Calculated properties

According to RPBE ΔSCF on r2SCAN+rVV10 geometries, a surface Cu atom (bonded to 9 Cu, and to O of the adsorbate; 0.1 Å above the adsorbate-free surface's top heavy atom) beside intact adsorbed POCl3 on Cu(111) (clean surface) (coverage 1.14 per nm²) (remark: its lab check passed, but had no case like this; at best metastable, as a reacted form is lower) has a Cu 2p3/2 binding energy (referenced to the Fermi level, calibrated to one measured line) of 932.46 eV and a Cu 2p3/2 CLS relative to the substrate component of -0.35 eV.